Computed values

According to r2SCANh, CaUZr22O24N16 (Pm) has a magnetic moment of 0.00 μB per atom.
According to r²SCAN, rhombohedral GaGeNaO4 (R3, no. 146) has a magnetic moment of 0.00 μB per atom.
According to r2SCAN+rVV10, monoclinic Bi18GdSb5Se36 (Pm, no. 6) (remark: the magnetic order is undecided) has a magnetic moment of 0.12 μB per atom.
According to r²SCAN, NaHf4Zr2Al6C9Bi2 (P-3m1) has a magnetic moment of 0.00 μB per atom.
According to r2SCAN+rVV10, orthorhombic InSe (Pnnm, no. 58) has a magnetic moment of 0.00 μB per atom.
At the r2SCAN+rVV10 level, monoclinic ordered ZnSe0.125S0.875 (Pm, no. 6) shows a magnetic moment of 0.00 μB per atom.
At the r²SCAN level, rhombohedral Lu2Mg7 (R3m, no. 160) shows a magnetic moment of 0.00 μB per atom.
At the r2SCAN+rVV10 level, cubic AsLa3Te3 (I4132, no. 214) shows a magnetic moment of 0.00 μB per atom.